We ran rev-vdW-DF2 on the band of the Hf-O stretch of OH bonded to Hf (the higher in wavenumber of 2 such; one mode per cell) at the reacting site after the step O-H* + O-Hf(OH)3* → (O)2Hf(OH)2* + H2O (earlier: HfCl4 binds at O-H and loses Cl as HCl, then H2O replaces the grafted group's Cl with OH, releasing HCl (three times)) on amorphous SiO2 with 4.1 OH per nm² (1.5 nm² cell) (remark: not checked against measurements; one small patch, and a learned potential made the glass; the product may have lower forms) and found that its infrared intensity (per cell, field normal to the surface) is 160 km/mol. When an Al atom (bonded to 3 C, and to N of the surface) of intact adsorbed AlEt3 on Si(100)-(2×1), with one NH2 and one H on each dimer, and every NH2 on the same side of the row (coverage 0.85 per nm²) is calculated with r2SCAN ΔSCF on r2SCAN+rVV10 geometries (remark: not checked against measurements), the core-level Al 2p3/2 binding-energy shift (relative to Al bonded to 3 C in gaseous AlEt3) is -2.86 eV, the initial-state part of the Al 2p3/2 shift (relative to Al bonded to 3 C in gaseous AlEt3) is -1.42 eV and the final-state (screening) part of the Al 2p3/2 shift (relative to Al bonded to 3 C in gaseous AlEt3) is -1.44 eV.